Calculated properties

| Compound | System | Theory | Remark | Result |
|---|---|---|---|---|
| clean Si(001)-2x1 | reaction SbCl3(g) → SbCl2* + Cl* (dissociative adsorption; the two halves go to the two atoms of one dimer) at whichever two nearby dimer atoms give the lowest path (bare Si and bare Si), 2.36 nm² cell | HSE06-D3(BJ)//r2SCAN+rVV10 | not checked against measurements | reactant adsorption energy (negative if bound) -0.98 eV; product energy referenced to the separated reactants -3.40 eV |
| a-SiO2 slab carrying 1.4 free OH per nm² of surface | etch step (*O)3Si(OH) + HF(g) → (*O)2SiF(OH) + *OH (HF breaking the Si-O back bond, with a neighbouring group of the surface as the proton's relay), at the Si that starts bonded to O at 1.62, O at 1.63, O at 1.65 and O at 1.66 Å, whose 1.63 Å bond breaks, 1.45 nm² cell | rev-vdW-DF2//r2SCAN+rVV10 | not checked against measurements; one patch of a glass that a learned potential made; one site of one small amorphous model; the surface is metastable, as it has a lower form | E_ads of the reactant (negative if bound) -0.38 eV |
| α-Al2O3(0001), hydroxylated, 15.3 bridging OH groups/nm² | reaction O-SiMe2(NMe2)* + H2O → O-SiMe2(OH)* + HNMe2 (co-reactant's ligand exchange; following O-H* + SiMe2(NMe2)2 → O-SiMe2(NMe2)* + HNMe2; the grafted Si is bonded to one O of the surface), 1.37 nm² cell | ωB97M-V//r2SCAN+rVV10 | not checked against measurements | reactant adsorption energy (negative if bound) -0.61 eV; energy change on going from the separated reactants to the separated products -0.31 eV; overall reaction energy at the best site found, separated reactants to separated products -0.49 eV; E(adsorbed products) − E(separated reactants), before desorption -0.86 eV; desorption energy of the gas-phase product 0.55 eV |
| Mo(110), with half a layer of O in threefold hollows (2×1) | etch step *Mo + *OH + HF(g) → *Mo-F + H2O(g) (HF turning OH into H2O; once the site has reacted with 1 HF), 1.12 nm² cell | rev-vdW-DF2//r2SCAN+rVV10 | not checked against measurements | reactant adsorption energy before reaction (negative means binding) -0.54 eV; energy change of reaction, separated reactants to products after desorption 0.46 eV; lowest reaction energy found among the sites, separated reactants to separated products 0.12 eV; energy of the adsorbed products relative to the separated reactants, before desorption -0.22 eV |
| amorphous-phase HfO2, θ(F) = 6.7 nm⁻² | ligand transfer F* + AlCl(CH3)2 → Cl* + AlF(CH3)2, which hands Cl to a top Hf atom (originally bonded to 5 F and 1 O), 1.19 nm² cell | ωB97M-V//r2SCAN+rVV10 | not checked against measurements; one patch of a glass that a learned potential made; the surface is metastable, as it has a lower form | reactant adsorption energy before reaction (negative means binding) -1.91 eV; energy change of reaction, separated reactants to products after desorption 0.01 eV; energy of the adsorbed products relative to the separated reactants, before desorption -1.90 eV; desorption energy of the volatile product 1.90 eV |
| Ge(100)-(2×1), with one H on each dimer atom | etch step (*Ge)2(*GeH)GeH + CF2(g) → (*Ge)(*GeH)GeH-CF2-*Ge (CF2 inserting into the Ge-Ge back bond), 1.28 nm² cell | r2SCAN+rVV10 | not checked against measurements | E_ads of the reactant (negative if bound) -0.22 eV; relative energy of the product (separated reactants = 0) -1.52 eV |
| monolayer MoS2, with one top S in 16 missing | etch step SF6(g) → F (on 3 Mo) + SF5 (near the surface, with no covalent bond to it), where the SF5 is held as an anion (SF6 breaking its S-F bond), 1.40 nm² cell | rev-vdW-DF2//r2SCAN+rVV10 | not checked against measurements | E_ads of the reactant (negative if bound) -0.27 eV; relative energy of the product (separated reactants = 0) -1.47 eV |
| adsorbate-free GaN(11-20) | reaction NH3(g) → NH2* + H* (dissociative adsorption; NH2 goes to the Ga atom and H to the N atom) at two bonded surface atoms (bare Ga and bare N), 1.14 nm² cell | RPBE//r2SCAN+rVV10 | not checked against measurements | reactant adsorption energy (negative if bound) -1.08 eV; product energy referenced to the separated reactants -0.76 eV |
| clean GaAs(001) beta2(2x4) | reaction In(CH3)3(g) → In(CH3)2* + CH3* (dissociative adsorption) at the two atoms of one dimer (bare As and bare As), the dimer is a top one, 2.55 nm² cell | rev-vdW-DF2//r2SCAN+rVV10 | not checked against measurements | reactant adsorption energy (negative if bound) -0.58 eV; product energy referenced to the separated reactants -1.24 eV |
| fluorinated wurtzite ZnO(10-10) with 11.9 F/nm² | ligand transfer F* + BCl3 → Cl* + BFCl2, which hands Cl to a top Zn atom (originally bonded to 4 F and 1 O), 1.34 nm² cell | rev-vdW-DF2//r2SCAN+rVV10 | not checked against measurements; the surface is metastable, as it has a lower form | reactant adsorption energy before reaction (negative means binding) -0.86 eV; energy change of reaction, separated reactants to products after desorption -1.08 eV; energy of the adsorbed products relative to the separated reactants, before desorption -1.36 eV; desorption energy of the volatile product 0.28 eV |
| chlorine-covered silicon (001)-2×1 surface with a single subsurface germanium atom immediately under the reacting site | reaction SiH4(g) + Cl* → H* + SiH3Cl(g) (exchange with a surface group; the two bonds swap partners) at a surface Si atom, 2.36 nm² cell | rev-vdW-DF2//r2SCAN+rVV10 | not checked against measurements | reactant adsorption energy (negative if bound) -0.13 eV; energy change on going from the separated reactants to the separated products 0.02 eV; E(adsorbed products) − E(separated reactants), before desorption 0.12 eV |
| F-terminated β-Ga2O3(010) (11.6 F/nm²) | ligand transfer F* + AlCl(CH3)2 → Cl* + AlF(CH3)2, which hands Cl to a top Ga atom (originally bonded to 3 F and 2 O; already with 2 Cl in place of as many F), 1.37 nm² cell | ωB97M-V//r2SCAN+rVV10 | not checked against measurements; the surface is metastable, as it has a lower form | reactant adsorption energy before reaction (negative means binding) -2.16 eV |